Simulation summary

Formula, Symmetry, System, Functional, Remark, Isotropic ¹⁷⁷Hf hyperfine coupling a [MHz], Axial ¹⁷⁷Hf hyperfine coupling b (A∥ = a + 2b) [MHz]
monoclinic HfO₂, "P2₁/c, #14", "Zr-Ba pair (ZrHf–BaHf), charge -1, spin 1/2, about C1 symmetry, nucleus: Hf with 7 O at 1.98 to 2.31 Å, 2.29 Å from the atom with the most spin", r2SCAN on HSE06 geometries, this charge is never the stable one; the isotropic part lacks core polarization, -18.4, -0.59